First-principles data

| Compound | Space group | Case | Method | Remark | Result |
|---|---|---|---|---|---|
| InGa$_2$As$_3$ | Cm, monoclinic | neutral vacancy on the As sublattice (next to 3 Ga and 1 In), 30-atom simulation cell, with respect to the elemental phases | revPBE+D3 | doubtful: it includes the strain energy of another functional's geometry | defect formation energy 2.45 eV |
| Cd2Zn2S3Te | P3m1 | - | Stillinger-Weber (force field) | - | shear modulus (Hill average) 34.62 GPa; Young's modulus (Hill average) 91.01 GPa; elastic constant C11 142.7 GPa; elastic constant C12 65.64 GPa; elastic constant C13 50.94 GPa; elastic constant C33 120.3 GPa |
| ordered Sn$_{0.5}$Ge$_{0.5}$O$_2$(100) slab | Cmmm, orthorhombic | thickness t = 9.7 Å | RPBE | doubtful: it includes the strain energy of another functional's geometry | surface energy 0.90 J/m2 |
| NaSn$_5$ | P$\bar{4}$2$_1$m, tetragonal | substitutional Sb on the Sn site (9-fold site), 1 out of 20 | r2SCAN meta-GGA | - | density of states within about 0.4 eV of the Fermi level 0.219 states/eV per atom |